Calculated properties

When triclinic Cu<sub>2</sub>InAlSeS<sub>3</sub> (space group P1) is calculated with r²SCAN, the one-dimensional rms displacement of Cu atoms at 298 K is 0.128 Å, the one-dimensional rms displacement of In atoms at 298 K is 0.102 Å, the one-dimensional rms displacement of Al atoms at 298 K is 0.094 Å, the one-dimensional rms displacement of Se atoms at 298 K is 0.095 Å and the one-dimensional rms displacement of S atoms at 298 K is 0.095 Å. When an orthorhombic Ni<sub>2</sub>Si(100) contact on inverse perovskite K<sub>3</sub>AuO(100) is calculated with r2SCAN+rVV10 with HSE06 band edges (remark: this method failed a lab check: a barrier's change between two metals on one substrate), the Schottky barrier height for electrons is 0.00 eV and the Schottky barrier height for holes is 1.41 eV. As measured, Fe3B (I-4) has a magnetic anisotropy constant of -0.32 MJ/m³ (tetragonal, 298 K). We ran r2SCAN + spin-orbit coupling on tetragonal triiron boride (space group I-4) and found that its anisotropy constant K is 0.063 MJ/m³ and its MCA energy is 0.0052 meV per magnetic atom. When orthorhombic CrCo<sub>5</sub>Pt<sub>6</sub> (space group Immm) is calculated with r2SCAN + spin-orbit coupling, the μ<sub>orb</sub> of Cr (spins ∥ a) is 0.045 μB and the local orbital moment on Cr for spin quantisation along the c axis is 0.054 μB.